Hf₂ZrTaSe₈, nanosheet by DFT (PBEsol) -> work function 5.06 eV
Ta3Nb4N7 [I4/mmm], I4/mmm order with 57% unlike pairs by PET-OMat-S (machine-learned potential) -> energy of formation -0.98 eV per atom